Computed values

PBEsol predicts that YTh3C2As2 (R-3m) has an enthalpy of formation of -0.87 eV atom⁻¹. HSE06 gives DyTaN2Se (P3m1) (remark: 4f levels left out) a theoretical direct band gap of 2.52 eV. r2SCAN gives Cr$_{2}$N$_{3}$Zn (Immm) an enthalpy of formation of -0.42 eV atom⁻¹. r2SCAN predicts that Fe4Al3Ge (P4/mmm) has a magnetization M of 0.00 μB per atom. HSE06 with spin-orbit coupling where it matters, at 300 K gives α-GeS (carriers: electrons) an electron density-of-states effective mass (HSE06) of 0.20 m0. r2SCAN gives Tc2OsC (P-6m2) a magnetization M of 0.00 μB per atom. r2SCAN predicts that BaCa$_{2}$O$_{3}$ (P$\bar{3}$m1) has a compression modulus of 98 GPa. r²SCAN+rVV10 predicts that Sb$_{5}$SnTe$_{4}$ (I4/mmm) has a Drude plasma frequency for E ∥ a of 7.39 eV, a Drude plasma frequency for E ∥ b of 7.39 eV, a c-axis plasma energy ħω_p of 6.25 eV and a maximum plasma frequency over all directions of 7.39 eV. HSE06 gives InMg$_{2}$SbTe$_{2}$ (P6$_{3}$mc) a theoretical electronic band gap of 1.42 eV. r2SCAN predicts that Dy$_{2}$S$_{3}$ (R$\bar{3}$c) has an enthalpy of formation of -2.40 eV atom⁻¹. r2SCAN predicts that RuB2 (Pmmn) (spin-orbit: if heavy) has an Allen–Dynes logarithmic average frequency of 30.4 meV, a clean-limit London penetration depth (r2SCAN, with any spin-orbit correction) of 64 nm, a coherence length ξ of the defect-free superconductor from r2SCAN, with any correction for spin-orbit interaction of 1036 nm, a r2SCAN Fermi-surface spread of the superconducting gap Δ$_{k}$, including any spin-orbit correction of 149 % and a λ$_{ep}$⟨(ħω)²⟩ in r²SCAN, including any correction for spin–orbit coupling of 764 meV². r2SCAN gives a (10$\bar{1}$4)-oriented surface of AlGaO$_{3}$ (R3c) (remark: may be polar) an E$_{surf}$ of 1.99 J/m2. G₀W₀@r²SCAN, with spin-orbit coupling where it matters, averaged at 300 K, over all directions gives Pb$_{4}$S$_{4}$SeSr (I4/m) (start: r²SCAN, carriers: holes) a direction-averaged hole mass from G0W0 of 0.46 m0. r2SCAN predicts that the (101) surface of SrLaAlO4 (I4mm) has an E$_{surf}$ of 1.47 J/m2. r²SCAN+rVV10 gives the (10-17) surface of Tl2Se (R-3m) (remark: perhaps lowered by a distortion) an E$_{surf}$ of 0.26 J/m2. r²SCAN's bands fitted to HSE06's (with spin-orbit coupling) gives Cd$_{2}$HgMg$_{3}$Sb$_{12}$ (C2) (temperature: 600, bands: hse06, carriers: holes, doping: 19) a SOC-included HSE06 gap of the input bands of 0.78 eV.